{"formula": "gaseous Sn(dmae)2", "case": "name: bis(2-dimethylaminoethoxo)tin", "xc": "ωB97M-V//ωB97X-D3(BJ)", "Sn 5s contribution to the orbital from which the electron is removed in vertical ionisation [%]": 27, "Sn 5p contribution to the orbital from which the electron is removed in vertical ionisation [%]": 25, "O 2p contribution to the orbital from which the electron is removed in vertical ionisation [%]": 19, "N 2p contribution to the orbital from which the electron is removed in vertical ionisation [%]": 14, "C 2p contribution to the orbital from which the electron is removed in vertical ionisation [%]": 5, "H 1s contribution to the orbital from which the electron is removed in vertical ionisation [%]": 5}